Calculated properties

DFT-PBE gives CaCdF₄ [P4/mmm, tetragonal] (biaxial ε∥ = -0.8%, (100) plane) a mean electron effective mass of 0.51 m_e. rev-vdW-DF2 predicts that InB₂N₃ [Amm2, orthorhombic] (remark: doubtful: the gap is so narrow that the bands may be inverted) has a mean electron effective mass of 0.37 m_e. TPSS gives GaAlO3 [R3m] a mean electron effective mass of 0.31 m_e. DFT-PBE gives GaAlN2 [P3m1] a mean electron effective mass of 0.23 m_e. DFT-r2SCAN gives SnGe₄Te₅ [Cm, monoclinic] (biaxial ε∥ = +1.2%, (001) plane) (remark: doubtful) a mean electron effective mass of 0.20 m_e. DFT-PBEsol gives PdF2-type magnesium fluoride a mean electron effective mass of 0.50 m_e. DFT-PBEsol predicts that CdMg₄S₃Se₂ [R3m, rhombohedral] has a mean electron effective mass of 0.21 m_e. DFT-PBEsol predicts that PbGeSTe [R3m, rhombohedral] has a mean electron effective mass of 0.14 m_e. rev-vdW-DF2 predicts that PbZnO2 [P4mm] (+2.4% uniaxial strain along [110]) (remark: doubtful) has a mean electron effective mass of 0.68 m_e. r2SCAN+D3(BJ) predicts that rhombohedral tungsten disulfide (biaxial ε∥ = -1.5%, (0001) plane) has a mean electron effective mass of 0.51 m_e. PBE+D3(BJ) gives Sn₃SSe₅ [P3m1, trigonal] (-3% uniaxial deformation along [0001]) (remark: doubtful: the gap is so narrow that the bands may be inverted) a mean electron effective mass of 0.25 m_e. PBE+D3 gives silver carbonate (Ag₂CO₃) [P2₁/m, monoclinic] (+3.6% shear deformation between [100] and [010]) a mean electron effective mass of 0.74 m_e. DFT-PBEsol gives aluminum tantalate (AlTaO₄) [Cmc2₁, orthorhombic] ((001) biaxial strain, ε∥ = +1.5%, ε⊥ = 0) (remark: doubtful) a mean electron effective mass of 2.05 m_e. DFT-r2SCAN predicts that a two-dimensional crystal of InGaSe₂ has a mean electron effective mass of 0.17 m_e. DFT-r2SCAN predicts that tetragonal bismuth oxide bromide (biaxial ε∥ = +1.6%, (001) plane) has a mean electron effective mass of 0.38 m_e. DFT-PBEsol predicts that GaAl₃N₄ [Cm, monoclinic] has a mean electron effective mass of 0.27 m_e. r2SCAN+D4 predicts that zinc-blende gallium nitride [F4̄3m, cubic] ((110) biaxial strain, ε∥ = +3%, ε⊥ = 0) has a mean electron effective mass of 0.15 m_e. In the lab, unstrained GaN (zincblende, F-43m) shows an electron mass of 0.15 m_e. DFT-PBE predicts that Li2GeO3 [Cmc21] (+1% biaxial strain in the (010) plane) has a mean electron effective mass of 0.53 m_e. DFT (LDA) predicts that WMo₃S₈ [P6̄m2, hexagonal] has a mean electron effective mass of 0.58 m_e. DFT-PBE gives Cs₂Pt₃S₂Se₂ [Fmm2, orthorhombic] (biaxial ε∥ = -2%, (001) plane) (remark: doubtful) a mean electron effective mass of 1.01 m_e. DFT-PBEsol gives MgZn4S5 [R3m] (+3% biaxial strain in the (0001) plane, other dimensions held) a mean electron effective mass of 0.17 m_e. DFT-PBEsol gives NaLiGa₂Se₄ [C222₁, orthorhombic] a mean electron effective mass of 0.24 m_e. DFT-r2SCAN predicts that Ba₄PdO₆ [R3̄c, rhombohedral] (biaxial ε∥ = +0.8%, (101̄0) plane) (remark: doubtful) has a mean electron effective mass of 2.37 m_e. DFT-r2SCAN predicts that Cu3TeS3Cl [R3m] has a mean electron effective mass of 0.65 m_e. rVV10 gives ZrPtS4 [C2/m] (-0.8% uniaxial strain along [001]) a mean electron effective mass of 0.39 m_e. DFT-PBE predicts that YSc₆GaN₈ [C2/m, monoclinic] has a mean electron effective mass of 0.24 m_e. r2SCAN+D3(BJ)-ATM gives Y₂CdS₄ thiospinel (at 1.5 gigapascals) a mean electron effective mass of 0.26 m_e. optB86b-vdW gives Ba₂SnGeF₁₂ [C2/m, monoclinic] a mean electron effective mass of 0.71 m_e. rev-vdW-DF2 gives WMoTe₄ [P3̄m1, trigonal] (biaxial ε∥ = -1.6%, (0001) plane) a mean electron effective mass of 0.45 m_e. DFT-r2SCAN predicts that MgZn₄O₅ [R3m, rhombohedral] has a mean electron effective mass of 0.22 m_e. DFT-PBEsol gives YAlN2 [P3m1] a mean electron effective mass of 0.25 m_e. DFT-PBE gives BaCaSn2O6 [Imm2] a mean electron effective mass of 0.33 m_e.